DFT results

We ran revPBE on tetragonal CuIr$_2$ in I4/mcm, no. 140 (constrained to the Al$_2$Cu lattice) and found that its density of states within about 0.2 eV of the Fermi energy is 1.676 states/eV per atom. When NaTl-type ZnLi is calculated with DFT-LDA, the density of states within about 0.2 eV of the Fermi energy is 0.291 states/eV per atom and the mean Fermi velocity ⟨v$_F$⟩ is 10.50 10⁵ m/s. When hexagonal TiAgCo$_2$ in P$\bar{6}$m2, no. 187 is calculated with WC, the density of states within about 0.2 eV of the Fermi energy is 0.847 states/eV per atom, the mean Fermi velocity ⟨v$_F$⟩ is 3.139 10⁵ m/s, the spin polarization ratio near the Fermi energy is -7.25 % and the highest spin magnetic moment among all atomic sites is 0.649 μB. When AuO2 in Cmcm (+0.8% uniaxial strain along [100]) is calculated with PBE+D3(BJ), the density of states within about 0.2 eV of the Fermi energy is 0.771 states/eV per atom, the E$_{strain}$ is 0.889 meV per atom and the σ (uniaxial, tension positive) is 2.501 GPa. We ran r2SCAN meta-GGA on trigonal AlNi$_2$ in P$\bar{3}$m1, no. 164 (uniaxial strain ∥ [11$\bar{2}$0]: +4.5%, transverse dimensions constant) and found that its density of states within about 0.2 eV of the Fermi energy is 0.616 states/eV per atom, its E$_{strain}$ is 22.19 meV per atom and its σ (uniaxial, tension positive) is 13.28 GPa. We ran r2SCAN+rVV10 on tetragonal In$_3$Au in I4/mmm, no. 139 and found that its density of states within about 0.2 eV of the Fermi energy is 0.438 states/eV per atom and its mean Fermi velocity ⟨v$_F$⟩ is 12.98 10⁵ m/s. We ran r2SCAN meta-GGA on orthorhombic VWC$_2$ in Pmm2, no. 25 and found that its density of states within about 0.2 eV of the Fermi energy is 0.700 states/eV per atom and its mean Fermi velocity ⟨v$_F$⟩ is 3.096 10⁵ m/s. When hexagonal Al$_3$Zr$_4$ in P6/mmm, no. 191 (-2.4% (0001) biaxial strain) is calculated with GGA-PBEsol, the density of states within about 0.2 eV of the Fermi energy is 0.554 states/eV per atom, the E$_{strain}$ is 17.60 meV per atom and the average in-plane stress (tensile positive) is -6.236 GPa.